{"compound": "TiSnSi2O8", "space_group": "P3", "system": "P3 order with 100% unlike pairs", "method": "rigid-ion Morse (force field)", "relative energy vs. the P3 ordering with 25% heteroatomic pairs [meV/atom]": -33.62}